First-principles data

Lu-substituted polar orthorhombic HfO2 with Lu on 6.25% of cation sites and 1.56% of the O sites vacant to compensate it (Hf30Lu2O63 SQS (one configuration), (111) film strained biaxially by -2%, collective polarization reversal with role reversal of polar and spacer layers) was studied in r2SCAN (remark: not checked against measurements), where its polarization switching barrier equals 60.7 meV per formula unit, its energy of the switched state referenced to the as-built state, dopants staying on the same sites equals 15.7 meV per formula unit and its spontaneous polarization P_s (half the switched charge along c) equals 52.1 μC cm⁻².
An O atom (bonded to 1 In and 2 Zn; 3.46 Å from the defect) at an O vacancy with one H 2.7 Å away (charge -1; as H on metal; the missing O was bonded to 2 In and 2 Zn; the metals nearest to the vacant site are In at 1.7 Å, Zn at 1.9 Å, In at 2.0 Å, Zn at 2.7 Å and Ga at 3.6 Å) in amorphous phase of In-Ga-Zn-O with 5:1:6 cation stoichiometry was studied in r2SCAN (remark: such values missed their lab check; a learned potential made the glass; it may ionize in a larger cell; metals trap two of the electrons, and in HSE06 such forms are almost never as stable as charge +1), where its ¹⁷O quadrupole coupling C_Q (eQV_zz/h) equals 2.90 MHz and its asymmetry parameter η of the electric field gradient tensor equals 0.82.
Pb substituting for In in indium gallium zinc oxide in R3m, No. 160 (modeled as ordered, q = +1 defects at 1E20/cm³, no phonon scattering by electrons or holes) was studied in HSE06 (partly with r2SCAN force constants) + T-matrix and Boltzmann transport (remark: the same calculation in r2SCAN missed its lab check on dopants that give free carriers; the defect's scattering is probably a little low; the real, disordered material conducts heat much less well), where its average phonon-defect scattering rate at 0.5 THz due to force-constant changes only equals 0.0038 ns⁻¹, its average phonon-defect scattering rate at 1 THz due to force-constant changes only equals 0.051 ns⁻¹, its average phonon-defect scattering rate at 1.5 THz due to force-constant changes only equals 0.24 ns⁻¹, its average phonon-defect scattering rate at 2 THz due to force-constant changes only equals 0.59 ns⁻¹, its average phonon-defect scattering rate at 3 THz due to force-constant changes only equals 28 ns⁻¹ and its average phonon-defect scattering rate at 4 THz due to force-constant changes only equals 16 ns⁻¹.
Within r2SCAN+rVV10//rev-vdW-DF2, CF_ad → C_ad + F_ad on the (111) surface of Pt (remark: the same calculation in rev-vdW-DF2 missed its lab check) is found to have a forward barrier E_a,fwd, referenced to the adsorbed reactant of 1.78 eV.
a single Rh adatom on hydroxylated monoclinic HfO2(-111), with 2.3 terminal OH and 2.3 bridging OH per nm² (without surface reaction) was studied in r2SCAN+rVV10 (remark: this method missed its lab check; may include a change of the surface itself), where its energy gain on adsorption of an isolated atom, E(slab) + E(free atom) − E(adatom/slab) equals 2.85 eV.
the product complex for the gas-phase silylation reaction RhCl3 + SiH2Cl2 → Rh(SiHCl2)Cl2 + HCl (2S+1 = 1) was studied in ωB97X-D3(BJ), where its scissile Rh–Cl bond distance equals 2.43 Å, its Mayer bond index of the Rh-Cl bond that the reaction cleaves equals 0.49, its scissile H–Si bond distance equals 3.69 Å, its Mayer bond index of the H-Si bond that the reaction cleaves equals 0.00, its Rh-Si bond distance (bond that forms during the reaction) equals 2.22 Å and its MBO(Rh–Si) for the bond formed during the reaction equals 1.03.
Within LAK on r2SCAN geometries, an O atom (bonded to 2 Ga and 1 Zn; 3.54 Å from the defect) at an O vacancy (charge +2; the missing O was bonded to 4 Zn; nearest metals Zn at 1.9 Å, Zn at 2.1 Å, Zn at 2.4 Å, Zn at 3.0 Å and Zn at 3.3 Å) in amorphous Ga-Zn oxide (Ga:Zn = 1:2) (remark: such values missed their lab check; a learned potential made the glass) is found to have a ¹⁷O quadrupole coupling C_Q (eQV_zz/h) of 3.96 MHz.
Within TASK on r2SCAN geometries, cubic BN (F-43m) with Si on 1.56% of the N sites (1.3×10²¹ cm⁻³) (periodic array of neutral dopants, at the undoped r2SCAN lattice, site symmetry 3m, no spin-orbit coupling) (remark: not checked against measurements) is found to have a calculated band gap of the pristine host of 5.445 eV.
Within r2SCAN+rVV10, the polar Pca2₁ phase of HfO2 with 6.25 cat.% Si and 6.25 cat.% Ti (mechanically free, single Hf28Si2Ti2O64 SQS, monodomain, long axis as 1, polarization as 3, sign of P taken from the fluorite reference) (remark: not checked against measurements; the polar phase is strongly distorted) is found to have an elastic tensor component C44 of 79 GPa, an elastic tensor component C55 of 32 GPa and an elastic tensor component C66 of 86 GPa.
the transition state for diffusion of H into the Al-terminated γ-TiAl(110) surface (indices of the four-atom cell, the most weakly bound atom of an adsorbed layer of 10.2 H atoms/nm² (7 per cell), with the others left on the surface, between its most stable site on the surface and that up to 2.15 Å deep) was studied in rev-vdW-DF2, where its largest shift in a host atom's position caused by all hydrogen atoms in the cell equals 0.25 Å and its lattice distortion energy of the host per cell, induced by all H atoms together equals 0.35 eV.
Sc substituting for Ge in argutite (germanium dioxide) (charge 0, spin 1/2, about Cs symmetry, nucleus: O with 2 Ge at 1.95 to 1.97 Å and 1 Sc at 2.16 Å, with the most spin) was studied in r2SCAN on HSE06 geometries (remark: in a test radical the isotropic part was over 25% off the all-electron value), where its isotropic hyperfine parameter a for ¹⁷O equals -53.1 MHz and its ¹⁷O anisotropic HFCC A_aniso (A∥ = A_iso + 2A_aniso) equals -69.5 MHz.
A substitutional Au dopant in cubic diamond (carbon) (total magnetic moment 2 μB for q = -1 and 1 μB for q = -2) was studied in r2SCAN (remark: such values missed their lab check), where its relaxation energy in charge state -1, from the equilibrium geometry of charge state -2 equals 0.14 eV, its electron–phonon coupling strength (Huang–Rhys factor) in charge state -1, from the geometry of charge state -2 equals 4.5, its accepting-mode phonon energy ħΩ for charge state -1, along the -1/-2 configuration coordinate equals 31 meV, its relaxation energy in charge state -2, from the equilibrium geometry of charge state -1 equals 0.13 eV, its electron–phonon coupling strength (Huang–Rhys factor) in charge state -2, from the geometry of charge state -1 equals 4.3 and its accepting-mode phonon energy ħΩ for charge state -2, along the -1/-2 configuration coordinate equals 31 meV.
SiCl4/Si-terminated TaSi2(10-12) with an F precoverage of 15.7 nm⁻² (slab cell with a surface area of 1.53 nm²) was studied in r2SCAN+rVV10//rev-vdW-DF2 (remark: the same calculation in rev-vdW-DF2 missed its lab check on clean surfaces; the surface itself rearranges; the layer rearranges into a lower form than its reference; the layer has a lower arrangement that the search missed; the search may have missed a lower arrangement of the layer; may include a further rebuilding of the surface), where its adsorption energy E_ads (negative = bound) equals -0.33 eV and its coverage-induced change in adsorption energy from the clean surface (positive if weaker) equals 0.09 eV.
the elementary step CH2CCHC* → CH2C* + CHC* on Ir(111) at an O precoverage of 3.9 nm⁻² (slab cell with a surface area of 1.03 nm²) was studied in optB88-vdW//rev-vdW-DF2 (remark: not checked against measurements), where its ΔE_rxn (species adsorbed separately) equals 0.57 eV.
Rh substituting for C in titanium silicon carbide in P6_3/mmc, No. 194 was studied in r2SCAN (remark: not checked against measurements), where its defect formation energy of dissolved Rh, carbon chemical potential from diamond, Rh from its bulk equals 4.88 eV.
Within LAK on r2SCAN geometries, a hydroxyl's O at interstitial H (charge +1) in amorphous In-Ga-O with In:Ga = 3:1 (remark: such values missed their lab check; a learned potential made the glass; some sites aren't minima in HSE06; some sites include a lasting rearrangement of the glass) is found to have a ¹⁷O C_Q magnitude (mean of the 3 sites with 1 In and 1 Ga neighbors) of 5.86 MHz.
gaseous ZnCl(OEt) (name: chloro(ethoxo)zinc) was studied in G0W0@ωB97X-D3(BJ)//ωB97X-D3(BJ) (remark: not checked against measurements), where its BE of occupied level 14 (levels counted from the highest, degeneracies grouped) equals 30.2 eV.
The removal of one surface atom as Ge(g) on initially unpassivated, dimerized germanium (100) in the buckled p(2×2) structure, after adsorbing 12.5 nitrogen atoms per nm² (1.28 nm² slab cell) was studied in RPBE//r2SCAN+rVV10 (remark: not checked against measurements; a rebuilt layer, which a real surface needn't reach; an upper bound), where its lowest removal energy found among the sites, with any ligands supplied by the surface equals 4.16 eV.
Within harmonic transition-state theory on optB88-vdW//rev-vdW-DF2, the reaction CoCp(CO)2* → CoCp(CO)* + CO* on Co/Si-terminated CoSi(100) precovered with 6.4 Cl per nm² (slab cell with a surface area of 1.56 nm²) (remark: the same calculation in rev-vdW-DF2 missed its lab check on clean surfaces' barriers; the surface itself rearranges; the layer rearranges into a higher form than its reference, and a lower one may exist; the barrier may be too high, as the path starts above the reactants' lowest state; may be too fast, as any rise to the separated fragments isn't counted) is found to have a log10 of the forward rate constant in s⁻¹ at 200 °C of 1.2, a log10 of the forward rate constant in s⁻¹ at 300 °C of 3.3 and a log10 of the forward rate constant in s⁻¹ at 400 °C of 4.7.
Within HSE06, the Cl-Sc pair (Cl_O–Sc_Zr) in monoclinic zirconia (charge -1, spin 1/2, on the O site with 3 Zr at a mean 2.09 Å, about C1 symmetry, nucleus: Sc with 6 O at 2.03 to 2.61 Å and 1 Cl at 2.40 Å, part of the defect, 4.63 Å from the atom with the most spin) (remark: transition-metal guests' couplings missed their lab check) is found to have a ⁴⁵Sc principal hyperfine coupling constant (smallest in magnitude) of 0.43 MHz, an eigenvalue of the hyperfine matrix A(⁴⁵Sc) with the middle absolute value of 0.52 MHz, an eigenvalue of the hyperfine matrix A(⁴⁵Sc) with the largest absolute value of 0.99 MHz and a ⁴⁵Sc contact hyperfine coupling due to core spin polarization of -0.10 MHz.
Within r2SCAN, a Ga atom (bonded to 4 O; 3.57 Å from the defect) (the lower in coupling of 2 such) at an O vacancy (charge 0; the missing O was bonded to 2 In and 1 Zn; nearest metals In at 1.7 Å, In at 1.9 Å, Zn at 2.0 Å, Zn at 2.9 Å and Ga at 3.6 Å) in amorphous In-Ga-Zn oxide (In:Ga:Zn = 2:1:2) (remark: such values missed their lab check; a learned potential made the glass) is found to have a ⁷¹Ga NMR quadrupolar coupling parameter C_Q of -16.4 MHz and an asymmetry parameter η of the electric field gradient tensor of 0.85.
An O atom (bonded to 3 Ga; 2.67 Å from the defect) at an O vacancy holding two H (charge 0; as two H on metals; the missing O was bonded to 2 Ga and 1 Zn; nearest metals Ga at 1.8 Å, Ga at 2.1 Å, Zn at 2.1 Å, Ga at 3.5 Å and Zn at 3.7 Å) in amorphous Ga-Zn oxide (Ga:Zn = 1:1) was studied in LAK on r2SCAN geometries (remark: such values missed their lab check; a learned potential made the glass), where its ¹⁷O quadrupole coupling C_Q (eQV_zz/h) equals 4.36 MHz.
Within RPBE//r2SCAN+rVV10, the reaction BCl3 → BCl2* + Cl* (dissociative adsorption) on clean (0001) surface of the α polymorph of Al2O3 (in-plane supercell area 1.37 nm²) (remark: not checked against measurements; the product has a lower form) is found to have a ΔE_rxn from the separated reactants to the product of -1.39 eV.
Within r2SCAN, interstitial O at the (11-21)[1-100] symmetric tilt grain boundary in hcp Ti (GB coverage: 1 O/(0.25 nm²), loading: tension along the GB normal, T: 0 K, lateral lattice: fixed, bicrystal: 36 sites, min. width: 5.1 Å, GB spacing: 13 Å) (remark: not checked against measurements; a lower structure of the boundary may exist; the cell's two boundaries interact; the boundary hardly binds this guest, so it's unlikely to reach this coverage; a rearranged structure's, as it gave way in part first, so it may depend much on the loading steps; a magnetic state lies lower at the highest stress; usually a few % past an instability) is found to have a σ_ideal (peak normal tensile stress) of 17.9 GPa.
Ta substituting for Ga in gallium phosphide (charge 0, spin 1, about Td symmetry, nucleus: Ta with 4 P at 2.42 to 2.43 Å, part of the defect and with the most spin) was studied in DD-PBE0 on HSE06 geometries (remark: transition-metal guests' couplings missed their lab check; much of the isotropic part may be the PAW potential's error; the PAW potential made test molecules' isotropic parts too large; the orbital term is left out, and may be large; the isotropic part lacks core polarization), where its ¹⁸¹Ta isotropic hyperfine constant a equals -181 MHz.
Within harmonic transition-state theory on rev-vdW-DF2, the dissociation of adsorbed CH3CH2I to adsorbed CH3CHI and H on Mo(110) with 2.3 preadsorbed acetylacetonate ligands per nm² (1.75 nm² cell, acac: acetylacetonate) (remark: this method missed its lab check on clean surfaces' barriers; the layer has a lower arrangement that the search missed; any barrier to entering the layer is left out) is found to have a log10 of the reactive uptake coefficient at 300 °C, excluding site blocking by the layer of -3.7.
Nb6/Ta(110) (lowest total energy among the structures sampled, no cluster-surface reaction) was studied in PBEsol (remark: the same calculation in r2SCAN+rVV10 missed its lab check), where its cluster binding energy per atom vs. separated adatoms on the surface (positive = bound) equals 0.77 eV, its single-atom removal energy, referenced to an isolated adatom on the surface equals 0.98 eV, its formation energy per atom with respect to bulk metal equals 0.43 eV, its E_4 + E_2 − E_N (adsorbed clusters, N the total number of atoms) equals 1.09 eV and its E_3 + E_3 − E_N (adsorbed clusters, N the total number of atoms) equals 1.23 eV.
CH2CNCCH2 adsorbed on Co/Si-terminated CoSi2(110) was studied in r2SCAN+rVV10//rev-vdW-DF2 (remark: the same calculation in rev-vdW-DF2 missed its lab check), where its formation energy taking CH4(g), NH3(g) and H2(g) as reference states equals 4.92 eV.
Within transition-state theory on HSE06-D3(BJ)//r2SCAN+rVV10, the etch step *Al + *NH2 + HCl(g) + H2O(g) → *Al-Cl + H2O(g) + NH3(g) (HCl turning NH2 into NH3, with H2O as the proton's relay) on AlN(10-10), with one NH2 on each top Al and one H on each top N (0.93 nm² cell) (remark: not checked against measurements; a higher saddle may lie on the way; the products lie above the transition state; the saddle covers only a later part of the step) is found to have a base-10 logarithm of the rate constant k (s⁻¹) for crossing the activation barrier from the initial state of the reaction path at 25 °C of -9.1, a base-10 logarithm of the rate constant k (s⁻¹) for crossing the activation barrier from the initial state of the reaction path at 250 °C of 0.4 and a base-10 logarithm of the rate constant k (s⁻¹) for crossing the activation barrier from the initial state of the reaction path at 600 °C of 5.5.
[Ca(HSO4)(H2O)7]⁺(aq) (square antiprismatic, singlet, ligand bound by 1 sulfuryl O, protonated at sulfuryl O; ligand, in any protonation state: sulfate) was studied in B3LYP-D4/C-PCM with no outer waters, where its internuclear distance between the most positively charged H and the O bonded to it equals 0.971 Å, its zero-point energy correction equals 513.6 kJ/mol and its coordination number of Ca equals 8.
Ga on As's site next to O on As's site in zinc-blende GaAs in F-43m (in its lowest form at each charge) was studied in r2SCAN, where its E(0/1−) - E_VBM equals 0.29 eV, its pressure coefficient of the (0/-1) transition level relative to the valence band maximum equals -12 meV/GPa and its pressure coefficient of the depth of the (0/-1) charge transition level below the conduction band edge equals 122 meV/GPa.
Diffusion of interstitial Ta in nickel disilicide in Fm-3m, No. 225 was studied in r2SCAN, where its QTAIM charge of Ta in the ground-state configuration equals 0.81 e, its Ta magnetic moment in the lowest-energy configuration equals 0 μB, its defect-induced volume change upon relaxation, lowest-energy state equals 18.1 Å3, its minimum Ta-Si distance in the ground state equals 2.50 Å and its minimum Ta-Ni distance in the ground state equals 2.80 Å.